Simulation summary

Formula & System & Method & Remark & Lower principal value of the electrode's lattice-mismatch strain when fitted to the film (positive if stretched) [%] & Principal strain ε$_{max}$ of the electrode constrained to the film lattice (negative if compressive) [%] \\
\hline
shorted capacitor of tetragonal (P42/nmc) ZrO2 (100) between O-ended IrO2(100) electrodes & 8 cation planes thick, clamped to the polar phase's lattice, pseudocubic indices, fourfold axis in the plane along the polar phase's long axis, rutile IrO2 strained to fit the film, single domain & r²SCAN+rVV10 & not checked against measurements & -4.2 & -2.5 \\
metal-ferroelectric-metal stack of (001)-oriented P4mm KNbO$_{3}$ and Fe(001) electrodes at zero bias & monodomain ferroelectric of 17 cation planes with KO terminations, bcc iron epitaxially strained to it, atomically sharp interfaces & r²SCAN+rVV10 & not checked against measurements & -1.8 & -1.8 \\
VN/Al$_{0.86}$Sc$_{0.14}$N/VN stack in short circuit ((0001)-oriented wurtzite film, V-terminated (111) electrodes) & film thickness 8 cation planes, less abundant cation ordered in zigzag chains, rock-salt-structured VN strained in-plane to match the film, atomically sharp interfaces, single-domain state & r²SCAN+rVV10 & not checked against measurements & -3.7 & -3.4 \\
shorted capacitor of tetragonal (P42/nmc) Hf0.5Zr0.5O2 (100) between O-ended IrO2(100) electrodes & 8 cation planes thick, ordered alloy, clamped to the polar phase's lattice, pseudocubic indices, fourfold axis in the plane along the polar phase's long axis, rutile IrO2 strained to fit the film, abrupt single-domain model & r²SCAN+rVV10 & not checked against measurements & -4.7 & -2.9 \\
wurtzite Al$_{0.67}$Sc$_{0.33}$N(0001) capacitor with short-circuited W(110) electrodes & t = 10 cation layers, ordered zigzag chains of minority cations, bcc W strained to film, monodomain, abrupt interfaces & r²SCAN+rVV10 & not checked against measurements & -4.7 & 3.2 \\